Simulation summary

surface reaction Ru(cyclo[C(CH2CH2)CHCHCHCH])(ads) → Ru(ads) + cyclo[C(CH2CH2)CHCHCHCH](ads) on RuAl(110) (Al/Ru termination) by harmonic transition-state theory on optB88-vdW//rev-vdW-DF2 (remark: the same calculation in rev-vdW-DF2 missed its lab check on barriers; the saddle has no imaginary mode on a rigid slab; a much lower path may exist; DFT didn't follow the whole path) → decadic logarithm of the forward rate coefficient in s⁻¹ at 200 °C -0.8, decadic logarithm of the forward rate coefficient in s⁻¹ at 300 °C 1.7, decadic logarithm of the forward rate coefficient in s⁻¹ at 400 °C 3.5, 300 °C reverse rate constant per site at unit coverages, log10(k/s⁻¹) 7.7